Simulation summary

r2SCAN+rVV10 predicts that the (011) facet of potassium oxopentachlororhenate(V) in No. 62 (top layer KCl, then Cl and O) has a direction-averaged surface stress (tensile positive) of 0.0 N/m. r²SCAN gives the (10-10) surface of Y3MnAlS7 in P63 (ending in half a plane of Mn over S) a surface energy per unit area of 0.7 J m-2. r²SCAN gives a neutral Sr vacancy in SrNi5P3 in Cmcm (Sr-rich) an E_form of 3.3 eV. r²SCAN predicts that the neutral strontium vacancy in Nb4Sr5O15 in No. 165 (4d (1/3, 2/3, z) with z = 0.03, Sr-rich chemical potentials) has a ΔM_net of 0.0 Bohr magnetons. r2SCAN with HSE06 band edges gives the barium vacancy in MgBaO2 in No. 63 (in the growth limit that most favours this defect) (remark: further charges may be stable) a defect formation energy with EF halfway between the VBM and CBM of 0.80 eV. r²SCAN predicts that a neutral Ta vacancy in Li3TaO4 in P2/c (site 4g at 0.3 0.38 0.42, Ta-rich) has an E_form of 14.6 eV. HSE06 gives an aluminum-for-magnesium substitution in Sn2BeMgAs4 in No. 82 a trap level Et − Ev (1+/0) of 1.26 eV and a trap depth Ec − Et (1+/0) of 0.01 eV. HSE06 predicts that a holmium-for-cadmium substitution in ZnCd4S5 in No. 160 (site 3a: 0 0 0) (remark: 4f levels left out) has a trap level Et − Ev (1+/0) of 2.17 eV and a trap depth Ec − Et (1+/0) of 0.03 eV. r2SCAN+rVV10 with HSE06 band edges gives a nitrogen-for-phosphorus substitution in B1 lanthanum phosphide (in the growth limit that most favours this defect) a defect formation energy ΔHD,q (q = +2, EF = EV) of 1.60 eV and a defect formation energy ΔHD,q (q = 0, EF = EV) of 1.07 eV. r²SCAN predicts that the WCe2C2 (101) surface in No. 136 (top layer W, then CeC) has a work function of 3.1 eV. r2SCAN+rVV10 predicts that the CrTlTe2 (0001) surface in No. 164 (top layer a half-occupied layer of Tl, then Te) has a Cr magnetic moment (topmost sites, within atomic spheres) of 3.24 Bohr magnetons. r2SCAN+rVV10 with HSE06 band edges gives the nitrogen vacancy in ZnC6H2O4N2·2H2O in No. 2 (remark: further charges may be stable) a trap level Et − Ev (0/1-) of 2.33 eV and a trap depth Ec − Et (0/1-) of 1.27 eV.